DFT results

| Formula | Space group | Method | Theoretical band gap [eV] |
|---|---|---|---|
| GaBP2 | P3m1 | PBEsol | 0.2 |